O_3≡Ge• center near the Ge(001)/nitrided GeO$_{2}$ interface, 5.1 Å into the amorphous GeO2 from interface 1 by DFT (r2SCAN) (remark: one site in one model; the defect moves or rebonds away from this site; the same calculation in HSE06 missed its lab check) → E$_{t}$ − E$_{v}$ (+1/0), Ge 0.14 eV